Calculated properties

amorphous In-Ga-Zn-O (In:Ga:Zn = 1:2:1), O atom (bonded to 2 In and 2 Zn at 2.00 to 2.33 Å), quenched structure 6, no defects / r2SCAN with semicore states (remark: such values missed their lab check; a learned potential made the glass) / quadrupole coupling C_Q of ¹⁷O: 1.64 MHz
w-AlN, H_i-B_Al complex, μ_tot(q = 0) = 1 μB, μ_tot(q = -1) = 0 μB, q = -1 in a metastable atomic configuration / r²SCAN (remark: one charge is never the lowest (negative U); from an extrapolated curve; such barriers missed their lab check, and real ones can be far lower) / classical capture barrier from the configuration-coordinate curves (hole capture at charge -1): 2.23 eV